Simulation summary

DD-PBE0 on HSE06 geometries run on wurtzite AlN (space group P6_3mc, No. 186), S incorporated on the N sublattice adjacent to Zr incorporated on the Al sublattice, charge +1, spin 1/2, about Cs symmetry, nucleus: Al with 4 N at 1.86 to 1.96 Å, 2.84 Å from the atom with the most spin (remark: the isotropic part lacks core polarization) finished: ²⁷Al Fermi contact coupling A_iso = 18.7 MHz, ²⁷Al dipolar hyperfine coupling b (A_∥ = a_iso + 2b) = 0.43 MHz